Y2Ir3Ge5 (Ibam, orthorhombic) was studied in DFT (r2SCAN), where its density of states at the Fermi energy equals 0.34 per eV per atom. AgMnSeF2 (P4/mmm, tetragonal) was studied in DFT (r2SCAN), where its Drude plasma energy ħΩ_p equals 4.29 eV, its rms electron group velocity at EF equals 7.12 ×10⁵ m/s, its λ × ρ0 equals 19.7 ×10⁻¹⁶ Ω m², its minimum plasma frequency equals 2.76 eV, its ωp,max equals 4.88 eV and its figure of merit ρλ along the optimal transport axis equals 15.7 ×10⁻¹⁶ Ω m². CaRu2B2 (C2/c) was studied in DFT (r2SCAN), where its calculated electronic band gap equals 0.0 eV. Within DFT (r2SCAN), LaMoMnSi2 (I-4m2, tetragonal) is found to have a mean imaginary part of the interband dielectric function from 800 to 2500 nm of 30. TlCuAsSe3 (P21/m, monoclinic) was studied in r2SCAN+rVV10, where its density of states at the Fermi energy equals 0.40 per eV per atom. Within r2SCAN+rVV10, La6P3Se2S (C2/m, monoclinic) is found to have a formation energy from the elements of -2.1 eV per atom. Y2TiSnO7 (Imma, orthorhombic) was studied in DFT (r2SCAN), where its elastic constant C11 equals 315 GPa, its elastic constant C12 equals 132 GPa, its elastic constant C13 equals 107 GPa, its elastic constant C22 equals 356 GPa, its elastic constant C23 equals 127 GPa and its elastic constant C33 equals 344 GPa. Within DFT (r2SCAN), Rb3Co2H9 (P63/mmc, hexagonal) is found to have an in-plane (ab) electron effective mass of 2.8 m_0 and an electron effective mass along c of 1.2 m_0. Within r2SCAN+rVV10, Tl2AmP2S7 (C2/m, monoclinic) is found to have a formation energy from the elements of -0.8 eV per atom. Within r2SCAN+rVV10, Y2HgI2 (R-3m) is found to have a V/N of 33 Å³/atom. HgHfGeO5 (C2/c) was studied in DFT (r2SCAN), where its electron density-of-states effective mass equals 0.47 m_0, its effective density of states for electrons at T = 300 K equals 8.1e+18 cm^-3, its spacing of the two lowest CBs equals 2.00 eV, its effective mass (holes) equals 3.7 m_0, its density of states effective mass of holes equals 8.2 m_0 and its effective DOS Nv (T = 300 K) equals 5.9e+20 cm^-3. Within DFT (r2SCAN), Zr4GeP (P4/mcc, tetragonal) is found to have a dNN(Ge–Ge) of 2.70 Å, a dNN(P–P) of 2.70 Å and a Zr–P nearest-neighbor distance of 2.77 Å. VCoNi14 (Amm2, orthorhombic) was studied in DFT (r2SCAN), where its Fermi-level DOS projected onto V 3d orbitals (per eV per V atom) equals 0.89, its Fermi-level DOS projected onto Co 3d orbitals (per eV per Co atom) equals 0.93 and its Fermi-level DOS projected onto Ni 3d orbitals (per eV per Ni atom) equals 1.06. Within DFT (r2SCAN), Sc2MgAl (P4/mmm, tetragonal) is found to have a 3d-projected electron count per Sc site in the occupied bands of 2.0, a mean energy of the filled scandium 3d states measured from the Fermi level of -1.30 eV, a 3p-projected electron count per Al site in the occupied bands of 2.5 and a mean energy of the filled aluminum 3p states measured from the Fermi level of -2.47 eV. K6Cu2O5 (C2/m, monoclinic) was studied in r2SCAN+U, where its average Bader charge of K equals 0.80 e, its average Bader charge of Cu equals 0.87 e and its average Bader charge of O equals -1.31 e. Within r2SCAN shifted to the HSE06 gap, Li2LaGdF8 (I-4, tetragonal) is found to have a refractive index extrapolated to infinite wavelength of 1.48, an optical permittivity ε_opt of 2.18, an index of refraction n for 589 nm light of 1.48, an optical birefringence (λ → ∞) of 0.016, a birefringence at 589 nm of 0.017 and an Abbe's number of 120.